First-principles data

- Al2SeS in R3m: PBE+D3(BJ) density 2.983 g/cm^3, average nearest-neighbour interatomic distance 2.385 Å, unit-cell edge length a 3.641 Å, cell length c 24.00 Å, mean distance d_avg of the 4 nearest atoms from the Al site 2.431 Å
- Ni3PtGeSi3 in Pm: r2SCAN (remark: doubtful: it includes the strain energy of another functional's geometry) formation energy from the elements -0.47 eV atom⁻¹
- rutile-type cobalt(II) fluoride, [100]–[001] shear strain: +6.75%: WC magnetization M 1.00 μ_B/atom
- B2 rubidium chloride, +1.2% [110] uniaxial strain: GW (G0W0 from LDA) calculated band gap Eg 7.74 eV [experiment: unstrained RbCl (Fm-3m): band gap = 8.3 eV]